At the r2SCAN level, Ca4RhAu3 in R-3m shows an unscreened free-electron (Drude) plasma energy of 5.61 eV, a smallest eigenvalue of the unscreened plasma frequency tensor of 5.49 eV, a lowest plasmon energy of 10.83 eV, a plasmonic figure of merit −ε′/ε″ at 633 nm of 1.1, an opaque-surface solar absorptance α_sol of 32 % and a luminous transmittance of a 10 nm thick film of 40 %. According to r2SCAN, ordered Mg2In0.5Ga0.5 in C2/m has an unscreened free-electron (Drude) plasma energy of 7.63 eV, a smallest eigenvalue of the unscreened plasma frequency tensor of 7.22 eV, a lowest plasmon energy of 11.89 eV, a plasmonic figure of merit −ε′/ε″ at 633 nm of 1.2, an opaque-surface solar absorptance α_sol of 17 % and a luminous transmittance of a 10 nm thick film of 12 %. According to r2SCAN, Fe2Ni9Ga in P4/mmm has an unscreened free-electron (Drude) plasma energy of 4.99 eV, a smallest eigenvalue of the unscreened plasma frequency tensor of 4.69 eV, a lowest plasmon energy of 12.02 eV, a plasmonic figure of merit −ε′/ε″ at 633 nm of 0.48, an opaque-surface solar absorptance α_sol of 32 % and a luminous transmittance of a 10 nm thick film of 16 %. At the r2SCAN level, CaAg6Al6 in Immm shows an unscreened free-electron (Drude) plasma energy of 4.72 eV, a lowest plasmon energy of 12.11 eV, a plasmonic figure of merit −ε′/ε″ at 633 nm of 0.63, an opaque-surface solar absorptance α_sol of 29 %, a luminous transmittance of a 10 nm thick film of 20 % and a hyperbolic window width of 0.00 eV. According to r2SCAN, MgNi2Ga2 in P4/mbm has an unscreened free-electron (Drude) plasma energy of 4.77 eV, a smallest eigenvalue of the unscreened plasma frequency tensor of 4.44 eV, a lowest plasmon energy of 13.95 eV, a plasmonic figure of merit −ε′/ε″ at 633 nm of 0.26, an opaque-surface solar absorptance α_sol of 42 % and a luminous transmittance of a 10 nm thick film of 27 %. According to r2SCAN, ScPtCu in Cmcm has an unscreened free-electron (Drude) plasma energy of 4.80 eV, a smallest eigenvalue of the unscreened plasma frequency tensor of 3.36 eV, a lowest plasmon energy of 13.11 eV, an opaque-surface solar absorptance α_sol of 47 %, a luminous transmittance of a 10 nm thick film of 28 % and a hyperbolic window width of 0.10 eV. According to r2SCAN, Rh2Ga2Ge in P-3m1 has an unscreened free-electron (Drude) plasma energy of 5.76 eV, a smallest eigenvalue of the unscreened plasma frequency tensor of 4.79 eV, a lowest plasmon energy of 18.99 eV, an opaque-surface solar absorptance α_sol of 44 %, a luminous transmittance of a 10 nm thick film of 25 % and a hyperbolic window width of 0.07 eV. At the r2SCAN level, URh6Si4 in P-6m2 shows an unscreened free-electron (Drude) plasma energy of 3.02 eV, a smallest eigenvalue of the unscreened plasma frequency tensor of 2.79 eV, a lowest plasmon energy of 18.83 eV, an opaque-surface solar absorptance α_sol of 46 %, a luminous transmittance of a 10 nm thick film of 21 % and a hyperbolic window width of 0.00 eV. According to r2SCAN, V2WMn in F-43m has an unscreened free-electron (Drude) plasma energy of 5.25 eV, a lowest plasmon energy of 10.91 eV, an opaque-surface solar absorptance α_sol of 37 %, a luminous transmittance of a 10 nm thick film of 12 % and an average interband contribution to Im(ε) in the 800–2500 nm range of 43. At the r2SCAN level, Ta3Nb8 in C2/m shows an unscreened free-electron (Drude) plasma energy of 7.27 eV, a smallest eigenvalue of the unscreened plasma frequency tensor of 7.15 eV, a lowest plasmon energy of 13.56 eV, a plasmonic figure of merit −ε′/ε″ at 633 nm of 0.17, an opaque-surface solar absorptance α_sol of 31 % and a luminous transmittance of a 10 nm thick film of 27 %. According to r2SCAN, Y2MgPt3Si4 in P-4m2 has an unscreened free-electron (Drude) plasma energy of 4.79 eV, a smallest eigenvalue of the unscreened plasma frequency tensor of 3.07 eV, a lowest plasmon energy of 17.46 eV, an opaque-surface solar absorptance α_sol of 45 %, a luminous transmittance of a 10 nm thick film of 35 % and a hyperbolic window width of 0.00 eV. At the r2SCAN level, Y2RuAu in P4/mmm shows an unscreened free-electron (Drude) plasma energy of 5.68 eV, a smallest eigenvalue of the unscreened plasma frequency tensor of 5.54 eV, a lowest plasmon energy of 11.35 eV, a plasmonic figure of merit −ε′/ε″ at 633 nm of 0.31, an opaque-surface solar absorptance α_sol of 40 % and a luminous transmittance of a 10 nm thick film of 35 %.